compound  space group  system  theory  remark  result
Ge4SeS3  P-1  palladium-for-germanium substitution, ordered alloy, site 2i, 2 × S + 1 × Se at ⟨d⟩ = 2.48 Å, defect-favouring growth conditions, Δμ(Pd) = -0.94 eV and Δμ(Ge) = 0 eV vs. the elements  r²SCAN+rVV10 with HSE06 band edges  the defect may not keep this charge in a larger cell; not checked against measurements  energy of formation for net charge +1 with the electron chemical potential at the VBM 1.65 eV
Al2SbAs  P-4m2  sulfur-for-arsenic substitution, ordered phase of the alloy, optimal growth conditions for incorporation, chemical potentials of -2.1 eV (S) and -1.22 eV (As) relative to their elemental references  r²SCAN+rVV10 with HSE06 band edges  not checked against measurements  energy of formation for net charge +1 with the electron chemical potential at the VBM -0.14 eV; defect formation energy with E_F halfway between the VBM and CBM 0.53 eV
zircon-type HfSiO4  -  silver-for-silicon substitution, best-case growth conditions for incorporation, μ_Ag = 0 eV and μ_Si = -7.1 eV with the elemental standard states as zero  r²SCAN with HSE06 band edges  not converged with the cell's size; not checked against measurements  energy of formation for net charge +1 with the electron chemical potential at the VBM 4.68 eV; energy of formation for net charge 0 with the electron chemical potential at the VBM 5.89 eV; energy of formation for net charge -1 with the electron chemical potential at the VBM 7.80 eV; energy of formation for net charge -2 with the electron chemical potential at the VBM 11.03 eV; energy of formation for net charge -3 with the electron chemical potential at the VBM 15.39 eV; defect formation energy with E_F halfway between the VBM and CBM 3.79 eV
wurtzite CdSe  -  beryllium-for-cadmium substitution, best-case growth conditions for incorporation, μ_Be = -0.43 eV and μ_Cd = 0 eV with the elemental standard states as zero  r²SCAN+rVV10 with HSE06 band edges  not checked against measurements  energy of formation for net charge +2 with the electron chemical potential at the VBM 1.09 eV; energy of formation for net charge 0 with the electron chemical potential at the VBM 0.42 eV; defect formation energy with E_F halfway between the VBM and CBM 0.42 eV
gallium aluminum phosphide Ga3AlP4  P-43m  cobalt-for-aluminum substitution, ordered phase of the alloy, optimal growth conditions for incorporation, chemical potentials of -0.38 eV (Co) and -0.83 eV (Al) relative to their elemental references  r²SCAN with HSE06 band edges  an unsure finite-size correction; not checked against measurements  energy of formation for net charge -3 with the electron chemical potential at the VBM 7.43 eV
cubic BP  -  platinum-for-boron substitution, best-case growth conditions for incorporation, μ_Pt = -0.97 eV and μ_B = -0.26 eV with the elemental standard states as zero  r²SCAN with HSE06 band edges  not checked against measurements  energy of formation for net charge +2 with the electron chemical potential at the VBM 3.23 eV; energy of formation for net charge +1 with the electron chemical potential at the VBM 3.39 eV; energy of formation for net charge 0 with the electron chemical potential at the VBM 4.27 eV; energy of formation for net charge -1 with the electron chemical potential at the VBM 5.96 eV; energy of formation for net charge -2 with the electron chemical potential at the VBM 8.67 eV; defect formation energy with E_F halfway between the VBM and CBM 4.27 eV
magnesium zinc selenide MgZnSe2  P-4m2  strontium-for-magnesium substitution, ordered phase of the alloy, optimal growth conditions for incorporation, chemical potentials of -3.08 eV (Sr) and -1.29 eV (Mg) relative to their elemental references  r²SCAN+rVV10 with HSE06 band edges + a polaron self-interaction correction  not converged with the cell's size; not checked against measurements  energy of formation for net charge +1 with the electron chemical potential at the VBM 1.31 eV
zinc indium gallium oxide ZnInGaO4  R3m  silicon-for-oxygen substitution, Wyckoff 3a site with 1 Zn + 3 In neighbours, mean distance 2.13 Å, under the most favourable growth conditions, Δμ_Si = -3.15 eV and Δμ_O = -3.07 eV relative to the elemental phases  r²SCAN with HSE06 band edges  a lower state may be missing; an unsure finite-size correction; not checked against measurements  energy of formation for net charge +5 with the electron chemical potential at the VBM -6.53 eV
Al7BN8  Cm  iron at an interstitial site, ordered alloy, at the chemical-potential limit that minimizes the defect formation energy, μ_Fe = 0 eV referenced to the element  r²SCAN with HSE06 band edges  a lower state may be missing; the defect may not keep this charge in a larger cell; an unsure finite-size correction; not checked against measurements  energy of formation for net charge +4 with the electron chemical potential at the VBM -1.44 eV
cubic SrTiO3  Pm-3m  As on O's site, in the growth that favours it most, with chemical potentials relative to the elements of -0.14 eV for As and -4.27 eV for O  r²SCAN with HSE06 band edges  not checked against measurements  energy of formation for net charge +6 with the electron chemical potential at the VBM -7.86 eV; energy of formation for net charge +2 with the electron chemical potential at the VBM -0.22 eV
luzonite Ga3AlAs4  P-43m  Ru on Al's site, an ordered alloy, in the growth that favours it most, with chemical potentials relative to the elements of -0.6 eV for Ru and -0.88 eV for Al  r²SCAN with HSE06 band edges  the defect may not keep this charge in a larger cell; not checked against measurements  energy of formation for net charge -3 with the electron chemical potential at the VBM 7.49 eV
CuAu-ordered GaAlAs2  P-4m2  nickel-for-aluminum substitution, ordered phase of the alloy, optimal growth conditions for incorporation, chemical potentials of -0.36 eV (Ni) and -1.02 eV (Al) relative to their elemental references  r²SCAN with HSE06 band edges  not checked against measurements  energy of formation for net charge 0 with the electron chemical potential at the VBM 1.52 eV; energy of formation for net charge -1 with the electron chemical potential at the VBM 2.21 eV; energy of formation for net charge -2 with the electron chemical potential at the VBM 3.79 eV; defect formation energy with E_F halfway between the VBM and CBM 1.29 eV
2H-WSe2  -  tantalum at an interstitial site, growth conditions chosen to minimise the dopant's formation energy, Ta chemical potential -0.97 eV referenced to the element  r²SCAN+rVV10 with HSE06 band edges  a lower state may be missing; the defect may not keep this charge in a larger cell; not checked against measurements  energy of formation for net charge -3 with the electron chemical potential at the VBM 11.16 eV
As2Se3  C2/m  aluminum at an interstitial site, growth conditions chosen to minimise the dopant's formation energy, Al chemical potential -2.17 eV referenced to the element  r²SCAN+rVV10 with HSE06 band edges  a lower state may be missing; not checked against measurements  energy of formation for net charge -1 with the electron chemical potential at the VBM 2.88 eV
orthorhombic GeSe  -  palladium at an interstitial site, growth conditions chosen to minimise the dopant's formation energy, Pd chemical potential -0.91 eV referenced to the element  r²SCAN+rVV10 with HSE06 band edges  a lower state may be missing; not checked against measurements  energy of formation for net charge +3 with the electron chemical potential at the VBM 1.11 eV; energy of formation for net charge +2 with the electron chemical potential at the VBM 0.81 eV; energy of formation for net charge +1 with the electron chemical potential at the VBM 1.01 eV; energy of formation for net charge 0 with the electron chemical potential at the VBM 1.35 eV; defect formation energy with E_F halfway between the VBM and CBM 1.35 eV
ceria (CeO2)  Fm-3m  boron at an interstitial site, B chemical potential of 0 eV relative to its elemental reference  r²SCAN with HSE06 band edges  a lower state may be missing; not checked against measurements  energy of formation for net charge +3 with the electron chemical potential at the VBM -7.51 eV; defect formation energy with E_F halfway between the VBM and CBM -2.07 eV
magnesium cadmium telluride Mg3CdTe4  P-43m  calcium-for-magnesium substitution, ordered phase of the alloy, optimal growth conditions for incorporation, chemical potentials of -2.79 eV (Ca) and -1.02 eV (Mg) relative to their elemental references  r²SCAN+rVV10 with HSE06 band edges  not checked against measurements  energy of formation for net charge +2 with the electron chemical potential at the VBM 1.56 eV; energy of formation for net charge 0 with the electron chemical potential at the VBM 0.89 eV; defect formation energy with E_F halfway between the VBM and CBM 0.89 eV
gallium antimonide GaSb  -  beryllium-for-gallium substitution, best-case growth conditions for incorporation, μ_Be = 0 eV and μ_Ga = -0.42 eV with the elemental standard states as zero  r²SCAN+rVV10 with HSE06 band edges  an unsure finite-size correction; not checked against measurements  energy of formation for net charge -1 with the electron chemical potential at the VBM 0.40 eV; defect formation energy with E_F halfway between the VBM and CBM -0.04 eV
gallium aluminum phosphide GaAl3P4  P-43m  sulfur-for-phosphorus substitution, ordered phase of the alloy, optimal growth conditions for incorporation, chemical potentials of -1.78 eV (S) and -1.05 eV (P) relative to their elemental references  r²SCAN with HSE06 band edges + a hydrogenic model with r²SCAN's band mass  not checked against measurements  energy of formation for net charge 0 with the electron chemical potential at the VBM 1.14 eV
ferroelectric LiTaO3  R3c  scandium-for-tantalum substitution, best-case growth conditions for incorporation, μ_Sc = -8.01 eV and μ_Ta = -8.51 eV with the elemental standard states as zero  r²SCAN with HSE06 band edges  not checked against measurements  energy of formation for net charge +2 with the electron chemical potential at the VBM 1.42 eV; energy of formation for net charge +1 with the electron chemical potential at the VBM 2.45 eV; energy of formation for net charge -2 with the electron chemical potential at the VBM 6.11 eV; defect formation energy with E_F halfway between the VBM and CBM 0.67 eV
scandium aluminum nitride ScAl7N8  Cm  strontium-for-scandium substitution, ordered phase of the alloy, optimal growth conditions for incorporation, chemical potentials of -0.75 eV (Sr) and -3.33 eV (Sc) relative to their elemental references  r²SCAN with HSE06 band edges  the host itself is unstable; the chemical potentials are unsure; not converged with the cell's size; not checked against measurements  energy of formation for net charge -1 with the electron chemical potential at the VBM 5.39 eV; defect formation energy with E_F halfway between the VBM and CBM 2.71 eV
MgAl2O4 spinel  Fd-3m  potassium at an interstitial site, growth conditions chosen to minimise the dopant's formation energy, K chemical potential -0.03 eV referenced to the element  r²SCAN with HSE06 band edges + a hydrogenic model with r²SCAN's band mass  a lower state may be missing; not checked against measurements  energy of formation for net charge 0 with the electron chemical potential at the VBM 9.18 eV
indium aluminum phosphide InAl3P4  P-43m  platinum at an interstitial site, ordered alloy, at the chemical-potential limit that minimizes the defect formation energy, μ_Pt = -1.34 eV referenced to the element  r²SCAN with HSE06 band edges  a lower state may be missing; the defect may not keep this charge in a larger cell; an unsure finite-size correction; not checked against measurements  energy of formation for net charge +3 with the electron chemical potential at the VBM 2.64 eV
cubic Sc2O3  -  palladium at an interstitial site, growth conditions chosen to minimise the dopant's formation energy, Pd chemical potential 0 eV referenced to the element  r²SCAN with HSE06 band edges  a lower state may be missing; an unsure finite-size correction; not checked against measurements  energy of formation for net charge +4 with the electron chemical potential at the VBM -2.89 eV; energy of formation for net charge +3 with the electron chemical potential at the VBM -1.85 eV